Computed values

compound	space group	theory	result
Al12Si	Im-3	r²SCAN	D_calc 2.71 g cm⁻³; formation energy with respect to competing phases 128 meV per atom; E_coh 3.55 eV atom⁻¹; total DOS at the Fermi energy 0.41 per eV per atom
In3AlSb4	P-43m	r2SCAN+rVV10	D_calc 5.37 g cm⁻³; formation energy with respect to competing phases 6 meV per atom; E_coh 3.06 eV atom⁻¹